Relaxed structures from a DFT study of the aqueous oxidation of the Ge-Si bond of Ge(OH)-Si at a corner of a ten-atom cage cut from silicon and capped with H, as on a (111) face, with Si elsewhere (a cluster model of SiGe) by H2O2; 3 further explicit waters, multistep oxidation

They can include metastable forms and fragments. Learned potentials proposed many of the starting structures.

The reactants' complex (1 Ge, 24 H, 6 O and 9 Si atoms, singlet), relaxed in B3LYP-D4 in a continuum of water:
40
pbc="F F F"
O -0.046 -0.614 2.346
Ge -0.264 -0.052 0.591
Si 1.922 0.198 -0.363
Si 1.612 0.902 -2.582
Si 0.48 2.959 -2.62
Si -1.645 2.743 -1.644
Si -2.888 1.129 -2.814
Si -1.782 -0.943 -2.802
Si 0.351 -0.697 -3.755
Si -1.558 -1.695 -0.588
Si -1.395 2.069 0.591
O 1.633 -3.286 1.549
O 0.679 -3.18 2.628
O -2.332 -0.207 3.774
O 2.26 0.175 3.535
O 3.708 -1.942 2.612
H 3.245 -1.143 2.979
H 2.686 1.216 0.409
H 2.663 -1.088 -0.325
H 2.944 1.056 -3.236
H 1.27 3.985 -1.884
H 0.333 3.415 -4.03
H -2.356 4.053 -1.693
H -4.235 0.986 -2.195
H -3.075 1.58 -4.222
H -2.57 -1.932 -3.593
H 1.061 -2.006 -3.744
H 0.209 -0.263 -5.173
H -0.87 -3.012 -0.542
H -2.889 -1.831 0.063
H -2.719 1.925 1.256
H -0.59 3.059 1.356
H 4.101 -2.382 3.381
H 0.352 -2.241 2.532
H -2.906 0.425 3.312
H -2.859 -1.021 3.825
H 1.381 -0.045 3.133
H 2.519 1.016 3.128
H 2.442 -2.843 1.932
H -0.874 -0.47 2.871

The products' complex (1 Ge, 24 H, 6 O and 9 Si atoms, singlet), relaxed in B3LYP-D4 in a continuum of water:
40
pbc="F F F"
O -2.62 -1.195 0.382
Ge -0.832 -1.03 0.129
Si 0.225 -1.757 2.166
Si 2.562 -1.754 1.913
Si 3.173 -2.701 -0.151
Si 2.3 -1.466 -1.952
Si 2.857 0.817 -1.787
Si 2.501 1.77 0.335
Si 3.437 0.421 2.01
Si 0.189 2.004 0.702
Si -0.023 -1.808 -1.991
O -0.611 0.786 -0.075
O -2.525 1.709 -1.912
O -3.868 -0.657 -1.973
O -3.534 0.865 1.96
O -3.982 2.863 0.13
H -3.114 -1.076 -0.473
H -0.265 -3.14 2.404
H -0.225 -0.879 3.278
H 3.138 -2.571 3.02
H 4.66 -2.717 -0.234
H 2.69 -4.107 -0.238
H 2.874 -1.991 -3.225
H 4.302 0.942 -2.129
H 2.087 1.577 -2.811
H 3.156 3.111 0.371
H 3.157 1.019 3.345
H 4.915 0.335 1.845
H -0.308 3.287 0.142
H -0.118 1.975 2.159
H -0.697 -1.027 -3.06
H -0.341 -3.251 -2.15
H -3.205 0.104 1.42
H -3.072 2.195 -1.247
H -3.538 -1.201 -2.704
H -3.401 0.216 -2.065
H -2.796 1.085 2.549
H -3.809 2.185 0.831
H -1.769 1.387 -1.376
H -3.571 3.677 0.46

An intermediate (1 Ge, 24 H, 6 O and 9 Si atoms, singlet), relaxed in B3LYP-D4 in a continuum of water:
40
pbc="F F F"
O 1.578 2.217 -0.405
Ge 0.581 0.546 0.04
Si 2.068 -0.232 1.764
Si 1.758 -2.525 2.122
Si 2.12 -3.658 0.097
Si 0.567 -2.983 -1.532
Si -1.617 -3.154 -0.699
Si -1.791 -1.704 1.141
Si -0.477 -2.742 2.788
Si -1.705 0.816 0.736
Si 0.89 -0.708 -1.991
O -1.616 2.625 0.354
O -2.853 3.29 0.747
O 0.535 4.075 1.079
O 1.155 3.057 -2.806
O -1.498 3.081 -2.375
H 1.286 2.979 0.198
H 1.814 0.546 3.007
H 3.447 0.08 1.297
H 2.728 -3.009 3.148
H 1.978 -5.124 0.323
H 3.508 -3.412 -0.387
H 0.778 -3.771 -2.781
H -2.552 -2.759 -1.793
H -1.91 -4.582 -0.376
H -3.208 -1.867 1.619
H -0.8 -4.184 2.999
H -0.628 -2.068 4.112
H -2.02 1.026 2.175
H -2.861 0.618 -0.184
H -0.077 -0.222 -3.012
H 2.266 -0.418 -2.478
H -1.982 2.34 -2.771
H -3.369 3.291 -0.08
H 0.733 3.99 2.025
H -0.342 3.63 0.949
H 1.454 2.539 -1.366
H 1.41 2.427 -3.498
H 0.16 3.047 -2.781
H -1.507 2.901 -1.404

An intermediate (1 Ge, 24 H, 6 O and 9 Si atoms, singlet), relaxed in B3LYP-D4 in a continuum of water:
40
pbc="F F F"
O -0.882 -3.016 -0.693
Ge -0.118 -1.183 -0.091
Si 1.668 -2.004 1.345
Si 2.696 0.005 2.009
Si 3.914 0.909 0.22
Si 2.523 1.063 -1.661
Si 0.878 2.694 -1.272
Si 0.133 2.907 0.959
Si 0.973 1.482 2.646
Si -2.211 2.963 0.873
Si 1.336 -0.929 -2.028
O -2.878 1.525 0.238
O -2.669 0.462 1.206
O -2.897 -2.294 -2.209
O -2.682 0.43 -2.35
O -1.686 -4.311 1.49
H -1.671 -2.816 -1.289
H 2.688 -2.932 0.771
H 1.144 -2.663 2.581
H 3.595 -0.176 3.188
H 4.443 2.257 0.576
H 5.083 0.034 -0.079
H 3.32 1.477 -2.853
H -0.308 2.393 -2.125
H 1.372 4.041 -1.68
H 0.509 4.29 1.381
H 1.479 2.39 3.716
H -0.151 0.706 3.237
H -2.686 3.951 -0.127
H -2.85 3.215 2.189
H 2.281 -2.055 -2.297
H 0.554 -0.728 -3.286
H -1.049 -4.11 2.195
H -1.895 -0.039 0.804
H -2.843 -2.623 -3.119
H -2.819 -1.307 -2.281
H -1.23 -3.515 0.102
H -1.795 0.665 -2.663
H -2.734 0.821 -1.451
H -2.535 -3.982 1.828
